DFT results

LiNbTe2 in P6_3/mmc / r2SCAN meta-GGA / lattice parameter a: 3.792 Å / c-axis length: 14.75 Å
ZrTi3C3N in R3m, neutral C vacancy (site 1 of 3), 32-atom cell, from the pure elements / revTPSS (remark: doubtful: it includes the strain energy of another functional's geometry) / formation energy: 1.5 eV
Cd3ZnSSe3 in Pm, neutral Zn-on-Cd antisite (site 3 of 3), 32-atom cell / r2SCAN0 / calculated width of the largest electronic gap close to EF: 2.528 eV / calculated energy of the lowest unoccupied state relative to the highest occupied state: 2.528 eV
GaBN2(11-20) surface in P3m1, 7.2 Å film / mTASK / ionization potential (IP): 5.0 eV
ScNi2Pt2Au in Imm2 / r2SCAN meta-GGA / mean Pt–neighbor distance (6 nearest neighbors): 2.550 Å
WO3 in P4/nmm / HLE17 / median energy of optical excitations: 4.234 eV
Sc2Ge in P4/nmm, Sn substituting for Ge, 1 in 8 / r2SCAN+SOC / density of electronic states g(E) within roughly 0.4 eV on either side of the Fermi level: 0.705 states/eV per atom
Hf3TiZr4O4 in P3m1 / PBEsol+DMFT / largest local d moment surviving at long times in the paramagnet: 0.084 Bohr magnetons / largest instantaneous d-shell magnetic moment: 1.480 Bohr magnetons / mass enhancement m*/m: 1.043